Simulation summary

According to HSE06, polar orthorhombic (Pca21) ZrO2 with Sc on 6.25% of the cation sites and Mo on 3.12% of the cation sites (zero stress, single Zr29Sc2MoO64 SQS, single domain, axis 1 ∥ long axis, axis 3 ∥ P (fluorite reference)) (remark: not checked against measurements) has a piezoelectric charge coefficient (d33) of -2.1 pm/V, a piezoelectric charge coefficient (d31) of -7.6 pm/V, a piezoelectric charge coefficient (d32) of -2.7 pm/V, a piezoelectric charge coefficient (d15) of -6.5 pm/V, a piezoelectric charge coefficient (d24) of 6.0 pm/V and a thin-film piezoelectric coefficient d33,f along c, substrate-clamped of -4.39 pm/V. According to DD-PBE0 on HSE06 geometries, a vacancy of Hf in HfZrO4 (Pc) (polar orthorhombic phase, Hf and Zr in alternate (001) planes, charge -1, spin 1/2, about C1 symmetry, nucleus: Zr with 7 O at 2.05 to 2.33 Å, 4.18 Å from the atom with the most spin) (remark: the state is in doubt; the isotropic part is numerically unsure by about 3 MHz; the isotropic part lacks core polarization) has an isotropic ⁹¹Zr HFCC of -0.83 MHz. At the rev-vdW-DF2 level, the reaction CHC* → CH* + C* on Al/Sc-terminated Al3Sc(111) precovered with 13.8 N per nm² (surface cell area 1.16 nm²) (remark: this method missed its lab check on clean surfaces' barriers; the surface itself rearranges; the layer rearranges into a lower form than its reference; the layer has a lower arrangement that the search missed; the barrier may be too high, as the path starts above the reactants' lowest state; counts from the reactant's rearranged layer; the top may be too high, as its layer is in a higher form than the reactant's; the layer is metastable) shows an energy barrier for the surface reaction from the adsorbed initial state of 2.83 eV. According to HSE06, Mg on Si's site next to O on N's site in beta-Si3N4 (P63/m) (in its lowest form at each charge) (remark: the supercell may bias an open shell's anisotropy; not checked against measurements) has a slope of the defect formation energy versus biaxial strain in the (001) plane (tensile positive) for charge state 0 of -224 meV/%, a strain sensitivity of the defect formation energy under [100] uniaxial tensile stress, signed minimum over orientations (q = 0) of -79 meV/% and a highest slope of formation energy vs. tensile strain among defect orientations, uniaxial stress along [100], charge 0 of -54 meV/%. At the r2SCAN level, 4H-SiC (P63mc) doped with 3.8×10²⁰ cm⁻³ Sn (0.781% of the C sublattice) (periodic array of neutral dopants, site beside 4 Si (hexagonal), at the undoped r2SCAN lattice, site symmetry 3m) (remark: not checked against measurements; another form is close in energy, and other methods may prefer it) shows a mean Sn nearest-neighbour bond length of 2.277 Å, a minimum nearest-neighbor bond length d_min of Sn of 2.273 Å, a longest first-neighbour distance around the tin atom of 2.290 Å, a distance of Sn from the ideal lattice position of 0.01 Å, a mean nearest-neighbour distance at the substitution site in the pristine host of 1.886 Å and a mean linear eigenstrain of the cell of 0.302 %. According to rev-vdW-DF2 on r2SCAN+rVV10 geometries, one N2 molecule in HfO2 (amorphous) (at the minimum-energy site of one simulation cell, centre 1.96 Å from the closest atom of the guest-free glass, closest contact N···O = 2.23 Å) (remark: not checked against measurements; a learned potential made the glass; for the intact gas, which may also react with the glass) has a binding energy of the dissolved species in the host (free gas as zero, negative if bound) of 1.77 eV. At the r2SCAN+rVV10 level, MoF6 adsorbate on the clean (110) surface of molybdenum (intact molecule, surface coverage 0.89 nm^-2) (remark: at best metastable, as a reacted form is lower in r2SCAN+rVV10) shows an energy cost of deforming the surface to its adsorbed geometry of 0.20 eV, an adsorbate strain energy (distortion/interaction analysis) of 3.28 eV, an E_int between the deformed adsorbate and surface of -6.91 eV and a nonlocal dispersion contribution to the adsorption energy of -0.42 eV. At the r2SCAN+rVV10 level, an O vacancy near the interface of a-Al2O3 on In2O3(001) in the bixbyite (Ia-3) structure (0.0 Å into the bixbyite In2O3 from interface 1, total charge 0, reaction: the O vacancy + H2 → 2 H on its cations) (remark: one path at one site in one model; not checked against measurements) shows an energy change from the isolated neutral site and gaseous H2 to the initial state of 0.16 eV, an energy at the top of the minimum-energy path relative to the unreacted neutral site and isolated H2 of 1.00 eV and an EFS relative to neutral site + H2(g) of 0.05 eV. At the binary-encounter-Bethe (BEB) theory on Hartree-Fock orbitals with an ωB97M-V threshold level, gaseous AlCl3(NH3) (name: amminetrichloroaluminium) (remark: not checked against measurements) shows a total electron-impact ionization cross section at 100 eV of 14.0 Å², a total electron-impact ionization cross section at 200 eV of 10.9 Å², a total electron-impact ionization cross section at 500 eV of 6.23 Å² and a total electron-impact ionization cross section at 1000 eV of 3.74 Å². At the r2SCAN with semicore states level, an O atom (bonded to 1 In, 1 Ga and 1 Zn at 1.84 to 2.04 Å) in a-InGaZnO4 (low density, 5.53 g/cc) (pristine structure from quench run 8) (remark: such values missed their lab check; a learned potential made the glass) shows a ¹⁷O C_Q of 5.51 MHz. At the rev-vdW-DF2 level, the reaction Ru(dmbd)(CO)* → Ru(CO)* + dmbd* on Al-terminated RuAl(100) (dmbd: 2,3-dimethylbutadiene) (remark: this method missed its lab check; a much lower path may exist; only an estimate, as no saddle converged) shows an energy barrier for the surface reaction from the adsorbed initial state of 1.59 eV. According to r2SCAN-D4/SMD//B3LYP-D4 with no outer waters, the aqueous equilibrium [Ce(H2O)9]⁴⁺ + F⁻ ⇌ [CeF(H2O)7]³⁺ + 2 H2O (remark: the same calculation in ωB97M-V/SMD missed its lab check; the method's mean absolute error on like measurements is 8.8 log units) has a log10 of the stability constant at 25 °C of 29.0. At the HSE06 on r2SCAN geometries level, arsenic on the gallium sublattice at the Ga core of a vacancy-type Frank partial in gallium arsenide (F-43m) (partial with b = 1/3⟨111⟩ bounding a (111) stacking fault, ξ ∥ ⟨110⟩, lowest-energy core of those found, 1 defect per 16.0 Å of line length) (remark: the same calculation in r2SCAN missed its lab check in Si) shows a binding energy to the dislocation (positive = attractive) at a Fermi level 0.1 eV above the VBM of 1.39 eV and a binding energy to the dislocation (positive = attractive) at a Fermi level 1.22 eV above the VBM of 2.99 eV. According to r2SCAN ΔSCF on r2SCAN+rVV10 geometries, a C atom (in C4H11NSi; bonded to 3 H and N) of the adsorbed product of the step O-SiMe2(NMe2)* + H → O-SiMe2(NMeCH2)* + H2 (earlier: SiMe2(NMe2)2 binds at O-H and loses NMe2 as HNMe2) on α-cristobalite SiO2(101) with 4.9 single silanols per nm² (coverage 0.61 per nm²) (remark: not checked against measurements; the product may have lower forms) has a ΔBE(C 1s) relative to C bonded to 3 H and 1 N in Me2Si(NMe2)2(g) of 0.25 eV, an initial-state component of the C 1s chemical shift with respect to C with one N and 3 H neighbours in bis(dimethylamino)dimethylsilane vapour of 0.84 eV and a core-hole screening component of the C 1s XPS chemical shift (relative to C with 3 H and one N as bonded neighbors in SiMe2(NMe2)2 vapor) of -0.59 eV. At the r2SCAN level, tetragonal ZrO2 (P42/nmc) (epitaxially strained to the (101) plane of the polar phase at 0% biaxial strain, in its own lowest-energy orientation) (remark: not checked against measurements) shows an orientationally averaged ε∞ of 5.07. According to r2SCAN+rVV10, SiMe3(OEt) adsorbed on TiN(111), with a full layer of O in the places of the next N (intact molecule, surface coverage 1.08 nm^-2) (remark: an idealized termination; a bond of the surface opens) has a sum of the net atomic Bader charges over the adsorbate of 0.15 e and a Φ(with adsorbate) − Φ(without adsorbate) of -2.65 eV. At the PBEsol + transition-state theory with r2SCAN vibrations level, a silicon vacancy (Vac_Si) in vanadium disilicide (P6222) (remark: the same calculation in r2SCAN missed its lab check on diffusion in compounds) shows a log10(D_defect,c / cm² s⁻¹) at 300 °C of -8.8. At the r2SCAN level, a defect pair of a chlorine dopant on a carbon site and a boron dopant on a carbon site (Cl_C–B_C) in 4H-silicon carbide (4H polytype, charge +2, Cs symmetry, local vibrational mode: the only one, mainly a stretch of Si-B) (remark: may lie within the host's longitudinal optical band) shows a harmonic wavenumber of 991 1/cm, a harmonic wavenumber ν̃ after ¹¹B → ¹⁰B isotope substitution of the defect boron atom of 1023 1/cm and a harmonic vibrational frequency with silicon-30 substituted for silicon-28 at a site 1.85 Å from the defect's boron atom of 987 1/cm. According to transition-state theory on rev-vdW-DF2//r2SCAN+rVV10, bis(ethylcyclopentadienyl)ruthenium adsorbed on a full inhibitor layer of thiophene (bound by thiophene → C4H4S*; 2.5 per nm²) on clean (0001) facet of Ru (1.57 nm² supercell) (remark: not checked against measurements; with estimated vibrations) has an Arrhenius activation energy for molecular desorption (250 °C) of 0.76 eV, a log10 of the rate constant for non-dissociative desorption in s⁻¹ at 150 °C of 9.1, a log10 of the rate constant for non-dissociative desorption in s⁻¹ at 250 °C of 10.9 and a log10 of the rate constant for non-dissociative desorption in s⁻¹ at 350 °C of 12.1. At the transition-state theory on r2SCAN+rVV10 level, the reaction AsH3(g) → AsH2* + H* (dissociative adsorption) at two bonded surface atoms (bare Si and bare Si) on otherwise H-saturated Si(110) (1.25 nm² surface cell) (remark: this method missed its lab check on barriers) shows a log10(rate/s⁻¹) per free site from the gas at 1 Torr, 600 °C of 4.4, a log10(rate/s⁻¹) per free site from the gas at 1 Torr, 800 °C of 4.1, a log10(rate/s⁻¹) per free site from the gas at 1 Torr, 1000 °C of 4.0, a lg(k/s⁻¹), adsorbed state → TS, at 400 °C of 10.0, a lg(k/s⁻¹), adsorbed state → TS, at 600 °C of 10.7 and a lg(k/s⁻¹), adsorbed state → TS, at 800 °C of 11.2. At the rev-vdW-DF2 level, an adlayer of SiF on Ir(111) (1.03 nm² cell) shows a WF at 7.8 per nm² of 5.80 eV, a layer-averaged Bader charge of the adsorbates at a surface density of 7.8 nm⁻² of 1.13 e, a WF at 9.7 per nm² of 5.75 eV, a layer-averaged Bader charge of the adsorbates at a surface density of 9.7 nm⁻² of 1.13 e, a WF at 10.7 per nm² of 5.77 eV and a layer-averaged Bader charge of the adsorbates at a surface density of 10.7 nm⁻² of 1.09 e. According to r2SCAN+rVV10, Pca2₁ HfO2 with 3.12% Mg on cation sites, compensated by vacancies on 1.56% of O sites ((001) film, 0% biaxial strain, one Hf31MgO63 SQS) has a unit-cell volume per cation site of 33.10 Å3, a mean polar displacement of the anions from their fluorite sites of 0.274 Å and a mean in-plane stress (tensile positive) of 0.0 GPa. At the B2GP-PLYP-D3(BJ)//ωB97X-D3(BJ) level, the gas-phase dissociative ionization e⁻ + IrCp(CO)(OH2) → IrCp(OH2)⁺ + CO + 2 e⁻ (remark: not checked against measurements) shows a thermochemical threshold Eth(0 K) of 8.75 eV. According to B2GP-PLYP-D3(BJ)//ωB97X-D3(BJ), gaseous FSO3H (name: fluorosulfonic acid) has an ionization energy without geometry relaxation of 13.00 eV and an adiabatic ionization energy of 12.15 eV. According to HSE06 on r2SCAN geometries, an O atom (bonded to 2 Ga and 1 Zn; to 2 Ga and 2 Zn without the defect; 2.45 Å from the defect) at an O vacancy holding one H (charge +1; as H on metal; the missing O was bonded to 1 Ga and 3 Zn; nearest metals Ga at 1.8 Å, Zn at 1.9 Å, Zn at 2.4 Å, Zn at 3.0 Å and Zn at 3.2 Å) in amorphous Ga-Zn oxide (Ga:Zn = 1:2) (remark: such values missed their lab check; a learned potential made the glass) has a ¹⁷O C_Q of 5.68 MHz. At the PBE0-D3(BJ)//ωB97X-D3(BJ) level, the gas-phase dissociative electron attachment e⁻ + InMe2(OH) → InMe2⁻ + OH (remark: not checked against measurements) shows a thermochemical threshold Eth(0 K) of 2.68 eV. According to scalar-relativistic LDA, the isolated neutral Ne–Zr diatomic system (lowest state found, referenced to the free atoms) (remark: not checked against measurements) has an interatomic potential energy U(r) at r = 0.5 Å of 823.6 eV, an interatomic potential energy U(r) at r = 0.6 Å of 467.6 eV, an interatomic potential energy U(r) at r = 0.7 Å of 267.5 eV, an interatomic potential energy U(r) at r = 0.8 Å of 159.2 eV, an interatomic potential energy U(r) at r = 0.9 Å of 99.44 eV and an interatomic potential energy U(r) at r = 1 Å of 64.38 eV. According to r2SCAN+rVV10, one H2 molecule in porous OSG (SiCOH) with CH3/Si = 2/3 (Si27C18O45H54 cell) (solute at rest in its lowest-energy site in one amorphous cell, centred 2.78 Å from the nearest atom of the solute-free host, minimum solute–host separation r(H–H) = 2.68 Å) (remark: the glass is a bond-switching model) has a QTAIM charge of the molecule of 0.00 e, a molecular bond length d of 0.745 Å, a maximum atomic displacement of the glass of 0.09 Å and an E_strain (glass) of 0.00 eV. According to HSE06 ΔSCF on r2SCAN geometries, an O atom (neighbours Ga at 1.95 Å (which has 5 O), In at 2.10 Å (6 O), In at 2.11 Å (6 O); 3.62 Å from the defect) at an O vacancy (charge 0; the missing O was bonded to 2 In and 1 Ga; nearest metals Ga at 1.6 Å, In at 1.9 Å, In at 2.4 Å, Ga at 3.0 Å and Ga at 3.4 Å) in amorphous ternary oxide containing indium and gallium in a mole ratio of 1 to 2 (remark: not checked against measurements; a learned potential made the glass) has an O 1s core-level binding energy shift relative to the O average in the defect-free film of -1.12 eV. According to r2SCAN-D4/SMD//B3LYP-D4 with no outer waters, the aqueous conversion of [Fe(NH2OH)(H2O)5]²⁺ (octahedral, quintet, ligand bound by 1 O on N, protonated at amine N) to [Fe(NH2OH)(H2O)5]²⁺ (octahedral, quintet, ligand bound by 1 O on NH, protonated at coordinated O on N) (ligand, in any protonation state: hydroxylamine) (remark: not checked against measurements) has a standard Gibbs energy difference (products − reactants) at 25 °C of 23.2 kJ/mol. According to r2SCAN on r2SCAN+rVV10 geometries, a Cl atom (bonded to Mo) of intact adsorbed MoO2Cl2 on uncovered (110) face of tungsten (0.88 nm⁻² coverage) (remark: partly dissociated, with a bond stretched by over 18%; at best metastable, as a reacted form is lower) has a ground-state Bader charge of Cl of -0.56 e, a q_Bader(Cl) with the core hole (hole charge included) of 0.01 e and a core-hole-induced increase in the adsorbate's Bader electron count (overestimates CT) of 0.72. According to HSE06-D3(BJ)//r2SCAN+rVV10, the etch step Cl2(g) → Cl (held as an anion, near the surface but with no covalent bond to it) + Cl (on the site's own Si and its neighbour Ge), with the surface's Si-Ge parted (the first reaction of Cl2 near the Si-Ge back bond of (*Ge)(*GeCl)(*Si)SiCl) on Si0.5Ge0.5(100) 2×1 with a single Cl bonded to each dimer atom (1.22 nm² surface cell) (remark: r2SCAN+rVV10 missed its lab check on barriers; another bond may react more easily; one random arrangement of the alloy) has a ΔE‡ relative to the adsorbed state of 0.69 eV, an ETS − E_separated reactants of 0.48 eV, an activation barrier in the reverse direction of 0.52 eV and an overall barrier (largest rise from any state to a later one) of 0.69 eV.